DFT results

formula & symmetry & case & method & result \\
\hline
ordered Hf0.5Zr0.5O2 & #7 & vacancy-C pair (VO–CO), polar orthorhombic phase, Hf and Zr in alternate (001) planes, charge +2, at a 3-fold site of O, C1 symmetry, atom: the defect's C, with 1 O, 1 Zr and 2 Hf as neighbours & r2SCAN & Einstein wavenumber ν̃_E in the stiffest direction with the remaining atoms held fixed 786 1/cm; single-atom vibrational frequency along the axis of intermediate stiffness with all other atoms frozen 505 1/cm; single-atom vibrational frequency in the softest direction with all other atoms frozen 411 1/cm \\
α-gallium mononitride & - & vacancy-P pair (VGa–PN), charge -3, Cs symmetry, atom: the defect's P, with 3 Ga as neighbours & r2SCAN & Einstein wavenumber ν̃_E in the stiffest direction with the remaining atoms held fixed 396 1/cm; single-atom vibrational frequency along the axis of intermediate stiffness with all other atoms frozen 386 1/cm; single-atom vibrational frequency in the softest direction with all other atoms frozen 326 1/cm \\
4H-carborundum & #186 & Ti-P pair (TiSi–PSi), 4H polytype, charge +1, C1 symmetry, atom: the defect's P, with 4 C as neighbours & PBEsol at r2SCAN's lattice & Einstein wavenumber ν̃_E in the stiffest direction with the remaining atoms held fixed 524 1/cm \\